- monoclinic Ni8PdPtCo2 [Pm, #6]: revPBE density of electronic states g(E) within roughly 0.4 eV on either side of the Fermi level 1.382 states/eV per atom, spin polarization near EF -70.08 %, maximum local spin moment 1.889 μB